an O vacancy with added 2 F near the interface of amorphous HfO2 on amorphous InGa3Zn2O8, 2.0 Å into the amorphous HfO2 from interface 1 by HSE06 hybrid DFT (remark: one site in one model; this method missed its lab check) → Fermi-contact term A_iso for O-17, atom of highest spin density, q = +1 -48.1 MHz
interstitial hydrogen near the interface between amorphous Hf₀.₅Zr₀.₅O₂ and the underlying amorphous SiO₂, 4.5 Å into the amorphous Hf0.5Zr0.5O2 from interface 1, bonded to 1 O at charge +2, bonded to 1 Hf + 1 Zr at charge -2 by HSE06 hybrid DFT (remark: one site in one model; this method missed its lab check) → Fermi-contact term A_iso for O-17, atom of highest spin density, q = +2 -46.7 MHz
aluminum on the gallium site with added fluorine near the interface of a-Al₂O₃ on a-InGaZnO₄, 6.3 Å into the amorphous InGaZnO4 from interface 1 by HSE06 hybrid DFT (remark: one site in one model; this method missed its lab check) → Fermi-contact term A_iso for O-17, atom of highest spin density, q = 0 -49.2 MHz
aluminum on the indium site with added hydrogen near the interface of a-HfO₂ on a-In₂O₃, 3.0 Å into the amorphous In2O3 from interface 1 by HSE06 hybrid DFT (remark: one site in one model; this method missed its lab check) → Fermi-contact term A_iso for O-17, atom of highest spin density, q = +2 -66.4 MHz